First-principles data

| crystal | space group | case | measured | method | remark | result |
|---|---|---|---|---|---|---|
| GeSeS | P2₁/c, #14 | - | - | r2SCAN | - | clamped-ion permittivity ε∞ computed with the r2SCAN functional 5.71 |
| α-MnO₂ | - | temperature: 300 | - | Boltzmann equation in r2SCAN+U | - | average frequency-normalised phonon broadening at 300 K at the r2SCAN+U level 0.4 %; coherence fraction κC/κL at 300 K (r2SCAN+U, BTE) 0.37 % |
| Rh5Pt2 | C2/m | - | - | r2SCAN | - | formation energy from the elements -0.02 eV per atom |
| LiLa₃Ir₈ | R3m, #160 | - | - | r2SCAN | - | V/N 18.4 Å³ per atom |
| CdZnTeS | R3m, #160 | - | - | r2SCAN+rVV10 | - | formation energy from the elements -0.67 eV per atom |
| CsBiMnCl6 | P312 | - | - | r2SCAN+U+rVV10 | - | theoretical Eg (direct) 4.12 eV; theoretical electronic band gap Eg with SOC included 2.99 eV |
| chalcopyrite CuGaS2 | I-42d | - | electronic permittivity = 6.15 (chalcopyrite) | HSEsol | - | ε∞ 6.47; frequency of the lowest Γ-point optical mode 84 1/cm; max. Gamma-point phonon frequency (incl. LO/TO splitting) 406 1/cm; average polar-mode frequency ⟨ω⟩ 261 1/cm |
| Sc2CuSi3 | Fmmm | - | - | Meep, on r2SCAN | - | wire-grid polarisation extinction ratio for 193 nm light 20.0 dB; 193 nm transmittance as a wire-grid polarizer 34 % |
| KGeON | Pca2₁, #29 | - | - | r2SCAN | - | theoretical Eg 3.48 eV |
| CdSn₂As₂ | I4₁/amd, #141 | - | - | r2SCAN | - | bulk modulus K 51 GPa |
| HgGa4As4Se | R3m | - | - | HSE06 | - | theoretical Eg 0.99 eV |
| CsAsF₄(101̄) | P2₁, #4 | - | - | r2SCAN | - | surface energy σ 0.15 J m⁻² |
| VCoSi | Pnma, #62 | - | - | r2SCAN | - | bulk modulus K 194 GPa |
| LaIr2O6 | P-31m | - | - | r2SCAN | - | bulk modulus K 151 GPa |
| YOsB₂ | Pnma, #62 | - | - | Meep, on r2SCAN | - | wire-grid polarisation extinction ratio for 365 nm light 30.7 dB; 365 nm transmittance as a wire-grid polarizer 65 % |
| double perovskite Sr₂AlTaO₆ | - | - | - | r2SCAN, harmonic | - | r2SCAN frequency of the lowest optical mode at Γ (negative values denote imaginary frequencies) 47 1/cm; highest Γ-point phonon frequency without LO-TO splitting (r2SCAN) 868 1/cm; ω_min at cell-doubling q-points (r2SCAN, negative if imaginary) 94 1/cm; largest imaginary phonon frequency (r2SCAN, given as negative, 0 if none) 0 1/cm; ω_max (r2SCAN) 868 1/cm; mean phonon wavenumber at the r²SCAN level 350 1/cm |
| SrRh₂Sn₂ | P4/nmm, #129 | - | - | r2SCAN+rVV10 | - | net magnetic moment μ 0.00 μB per atom |
| K₂Mg₅In₃ | I4/mmm, #139 | - | - | r2SCAN | - | G 13 GPa; Young's modulus E 33 GPa |
| Rb₃Se₂S | P6̄2m, #189 | - | - | r2SCAN, harmonic | - | r2SCAN frequency of the lowest optical mode at Γ (negative values denote imaginary frequencies) 49 1/cm; highest Γ-point phonon frequency without LO-TO splitting (r2SCAN) 471 1/cm; ω_min at cell-doubling q-points (r2SCAN, negative if imaginary) 31 1/cm; largest imaginary phonon frequency (r2SCAN, given as negative, 0 if none) 0 1/cm; ω_max (r2SCAN) 473 1/cm; mean phonon wavenumber at the r²SCAN level 101 1/cm |
| KTl₂MoF₆ | Fm3̄m, #225 | - | density = 6 g/cm³ (elpasolite, powder) | r2SCAN+U | - | volumetric mass density 5.88 g/cm^3; E_compound − E_competing phases 14 meV/atom |
| aragonite CaCO3 | Pnma | - | - | Boltzmann equation in the hybrid HSE06 | - | HSE06 average phonon linewidth-to-frequency ratio at 300 K 11.4 % |
| ZnAlF₅·2H₂O | Imma, #74 | - | - | HSE06 | - | theoretical Eg 7.61 eV |
| K₃Ta₃O₆(BO₃)₂ | P6̄2m, #189 | - | - | r2SCANh | without LO-TO splitting | ω_max(Γ) 1356 1/cm |
| rock-salt CdS | Fm3̄m, #225 | - | - | HSE06+D3 | - | net magnetic moment μ 0.00 μB per atom |
| Mg₂InSbO₆ | R3, #146 | - | - | HSE06 | - | V/N 11.2 Å³ per atom |
| KTaO3 | Pm-3m | - | - | r2SCAN with the gap of HSE06, with independent particles | - | largest principal static electronic refractive index n(0) 2.11; effective single-oscillator energy 7.8 eV |
| ScAsS | Pnma, #62 | - | - | r2SCAN | - | G 62 GPa; Young's modulus E 152 GPa |
| garnet-type Ca₃Zn₃Te₂O₁₂ | - | - | - | r2SCANh | - | theoretical Eg 4.06 eV |
| Hf₅ZrN₅ | C2/m, #12 | - | - | r2SCAN | - | r2SCAN electron-phonon resistivity at 300 K in the lowest-resistivity direction 29.72 micro-ohm cm |
| dolomite-type SrSn(BO₃)₂ | - | - | - | HSE06 | - | κph(300 K) along a from HSE06 Boltzmann transport calculations 8.93 W/m·K; bb component of the lattice thermal conductivity tensor at 300 K (BTE with HSE06 force constants) 8.93 W/m·K; κL,c (300 K, BTE, HSE06) 5.39 W/m·K; κ-weighted median phonon MFP (HSE06, BTE, 300 K) 43.6 nm; average isotopically pure lattice thermal conductivity at 300 K (BTE, HSE06) 7.86 W/m·K; 4ph share of the total scattering rate of heat-carrying phonons at 300 K (HSE06 phonon BTE) 6.7 % |
| Ca₂MgCl₆ | C2/m, #12 | - | - | r2SCAN+U+rVV10 | - | formation energy from the elements -2.50 eV per atom |
| PdSeO₄ | C2/c, #15 | - | - | the Bethe-Salpeter equation (on r2SCAN's bands) | - | BSE binding energy of the lowest singlet exciton 1.865 eV; exciton singlet–triplet splitting 707.4 meV; f_osc (first bright exciton, optimal polarization) 0.5 per nm³; first bright exciton's total oscillator strength 0.16 per nm³; offset above S1 of the lowest singlet exciton that is not optically dark 1258 meV; splitting between the lowest singlet and the lowest bright exciton 1279 meV |